Calculated properties

ordered In₀.₂₅Al₀.₇₅P [P4̄3m, No. 215], zirconium incorporated on the indium sublattice, alloy with an ordered atomic arrangement; DD-RSH-CAM; distance from the Zr atom to its nearest neighbour, P (charge +1): 2.51 Å; displacement of the Zr atom from the lattice site (charge +1): 0.02 Å